First-principles data

rock-salt TiN [Fm-3m], Pd on Ti's site next to a vacancy of Ti, in the lowest form on its migration path / PBEsol (remark: a rival form or path lies close; not checked against measurements) / relaxation volume: 2.5 Å³
NbOI2-structured monolayer NbOBr2, at +4% strain along the halogen-bridged axis with the other axis held, relaxed from a polar start / r²SCAN+rVV10 (remark: not checked against measurements) / shortest Nb-O distance (Nb with 6 neighbors): 1.83 Å / longest Nb-O distance (Nb with 6 neighbors): 2.04 Å / shortest Nb-Br distance (Nb with 6 neighbors): 2.59 Å / longest Nb-Br distance (Nb with 6 neighbors): 2.71 Å
clean Ru(0001), surface Ru atom (bonded to H and 9 Ru, and to C of the adsorbate; level with the adsorbate-free surface's top heavy atom; one of 3 alike) beside reacted (benzene)(1,3-cyclohexadiene)ruthenium (split into C12H13Ru (on Ru) and H (on Ru)), coverage 0.99 per nm² / RPBE ΔSCF on r²SCAN+rVV10 geometries (remark: its lab check passed, but had no case like this; other products may be lower) / core-level Ru 3d5/2 binding energy (from the Fermi level, calibrated to one measured line): 279.77 eV / core-level Ru 3d5/2 binding-energy shift (relative to the substrate's own line): -0.23 eV
elementary step IrH(CO)3* + H* → Ir(CO)3* + H2* on Al/Ir-terminated IrAl(110) / optB88-vdW//rev-vdW-DF2 (remark: this method puts whole depositions too far uphill) / reaction energy (each species adsorbed separately): 0.53 eV